| crystal | space group | theory | computed fundamental gap including spin–orbit effects [eV] |
|---|---|---|---|
| Am2TaVO6 | P21/c, monoclinic | r2SCAN+U | 0.00 |
| TaW7 | R-3m, rhombohedral | r2SCAN | 0.00 |
| SrAu6Ge | R-3m, rhombohedral | r2SCAN | 0.00 |
| PtV2Se6 | C2/m, monoclinic | HSE06 | 0.00 |